formula	symmetry	system	theory	result
MnP-type ZrTe	#62	1 GPa	HSE12s	density of states within about 0.2 eV of the Fermi energy 0.312 states/eV per atom
CSi4	#141	-	LDA	density of states within about 0.2 eV of the Fermi energy 0.099 states/eV per atom
Ba2IrO6	#225	+3% (110) biaxial strain	TM	density of states within about 0.2 eV of the Fermi energy 0.658 states/eV per atom
ZrRh	#65	-	PBEsol	density of states within about 0.2 eV of the Fermi energy 0.917 states/eV per atom; average vF 4.632 10⁵ m/s
Pd2CuIn4	C2/m	at 1 GPa	vdW-DF2	density of states within about 0.2 eV of the Fermi energy 0.356 states/eV per atom
La5Ag4Cd	P4/mmm	+2% biaxial strain in the (001) plane, other dimensions held	vdW-DF-cx	density of states within about 0.2 eV of the Fermi energy 1.167 states/eV per atom
RePd5Ge	#123	using the RePd5Si cell parameters	r2SCAN	density of states within about 0.2 eV of the Fermi energy 0.602 states/eV per atom; electron spin polarization in an energy window around EF 61.76 %; maximum local spin moment 2.313 μ_B
CoAu4Ni2Cu	#99	-	r2SCAN	density of states within about 0.2 eV of the Fermi energy 0.816 states/eV per atom; electron spin polarization in an energy window around EF -65.22 %; maximum local spin moment 2.122 μ_B
Sc2IrCo	#123	-	PBEsol	density of states within about 0.2 eV of the Fermi energy 0.375 states/eV per atom; average vF 4.843 10⁵ m/s; electron spin polarization in an energy window around EF 38.30 %; maximum local spin moment 0.415 μ_B; element-resolved orbital moment for the most magnetic element 0.012 μ_B
Nb5W2	R-3m	-	r2SCAN+D3(BJ)-ATM+SOC	density of states within about 0.2 eV of the Fermi energy 0.995 states/eV per atom
RuCo7	#187	-	PBEsol	density of states within about 0.2 eV of the Fermi energy 1.227 states/eV per atom; electron spin polarization in an energy window around EF -3.68 %; maximum local spin moment 1.742 μ_B
Ni2PdIn2	#156	-	r2SCAN	density of states within about 0.2 eV of the Fermi energy 0.532 states/eV per atom; G_Hill 40.13 GPa; aggregate Young's modulus Y (VRH) 108.7 GPa; elastic stiffness c11 175.3 GPa; elastic stiffness c12 108.0 GPa; elastic stiffness c13 79.45 GPa